Calculated properties

Formula & Space group & System & Method & Remark & Result \\
\hline
tetragonal Mg$_2$CuAlSe$_4$ (magnesium copper aluminum selenide) & I-42m & +1.5% equibiaxial strain in (100) & r²SCAN & - & frequency of the lowest Γ-point optical mode (negative values denote imaginary frequencies) 68.69 cm^-1 \\
hexagonal MoPt$_5$ intermetallic & P-62m & - & GGA-PBEsol & - & frequency of the lowest Γ-point optical mode (negative values denote imaginary frequencies) 77.76 cm^-1; phonon-induced electrical resistivity parallel to the basal plane at 300 K 35.93 μΩ-cm; phonon-induced electrical resistivity in the c direction at 300 K 78.50 μΩ-cm; electron-phonon coupling parameter 0.549; electron mean free path at 300 K 2.376 nm \\
tetragonal LaPd$_2$Au intermetallic & P4/mmm & - & PET-OMAD-S (machine-learned potential) & - & frequency of the lowest Γ-point optical mode (negative values denote imaginary frequencies) 77.86 cm^-1 \\
orthorhombic Cs$_3$Au$_2$I (cesium gold iodide) & Immm & at the lattice parameters of Cs$_3$Au$_2$Br & MACE-MPA-0+D3(BJ) (machine-learned potential) & - & frequency of the lowest Γ-point optical mode (negative values denote imaginary frequencies) 18.48 cm^-1 \\
orthorhombic IrPt$_2$ intermetallic & Immm & - & PET-OMat-S (machine-learned potential) & - & frequency of the lowest Γ-point optical mode (negative values denote imaginary frequencies) 97.22 cm^-1 \\
tetragonal LiCo$_2$GaO$_4$ (lithium cobalt gallium oxide) & I-42m & - & GGA-PBEsol & not the ground state & frequency of the lowest Γ-point optical mode (negative values denote imaginary frequencies) 133.9 cm^-1 \\
tetragonal ordered WVGe$_{1.5}$Si$_{2.5}$ & P4mm & - & SevenNet-l3i5 (machine-learned potential) & - & frequency of the lowest Γ-point optical mode (negative values denote imaginary frequencies) 77.00 cm^-1 \\
cubic KNa$_2$As (potassium sodium arsenide) & Fm-3m & - & PBEsol+D3(BJ) & - & frequency of the lowest Γ-point optical mode (negative values denote imaginary frequencies) 118.8 cm^-1 \\
In2Ga3As4Sb & R3m & - & PET-OMAD-S (machine-learned potential) & - & frequency of the lowest Γ-point optical mode (negative values denote imaginary frequencies) 30.64 cm^-1 \\
orthorhombic Ti$_2$TaMo$_3$ intermetallic & Cmmm & under uniaxial strain of +2% in the [100] direction & HISS & - & frequency of the lowest Γ-point optical mode (negative values denote imaginary frequencies) 110.6 cm^-1 \\
Heusler YCu$_2$In & Fm-3m & - & GGA-PBEsol & - & frequency of the lowest Γ-point optical mode (negative values denote imaginary frequencies) 107.7 cm^-1 \\
tetragonal Nb$_2$Co intermetallic & I4/mcm & -1.5% equibiaxial strain in (110) & HSE & - & frequency of the lowest Γ-point optical mode (negative values denote imaginary frequencies) 119.0 cm^-1 \\
tetragonal Zr$_4$RuRh intermetallic & P4/mmm & - & GGA-PBEsol & - & frequency of the lowest Γ-point optical mode (negative values denote imaginary frequencies) 71.43 cm^-1; phonon-induced electrical resistivity parallel to the basal plane at 300 K 21.28 μΩ-cm; phonon-induced electrical resistivity in the c direction at 300 K 50.42 μΩ-cm; electron-phonon coupling parameter 0.374; electron mean free path at 300 K 5.744 nm \\
Ga2Al2N3As & Cmm2 & on the lattice of Ga2Al2N3P & PET-OMat-S (machine-learned potential) & - & frequency of the lowest Γ-point optical mode (negative values denote imaginary frequencies) 125.3 cm^-1 \\
CoMgSb & F-43m & - & HISS & - & frequency of the lowest Γ-point optical mode (negative values denote imaginary frequencies) 197.2 cm^-1 \\
monoclinic ordered Sc$_{0.4}$In$_{0.2}$Al$_{0.4}$N & C2/m & -1% equibiaxial strain in (001) & GGA-PBEsol & - & frequency of the lowest Γ-point optical mode (negative values denote imaginary frequencies) 167.1 cm^-1; mean high-frequency relative permittivity 7.829; static refractive index n(0) averaged over directions 2.798 \\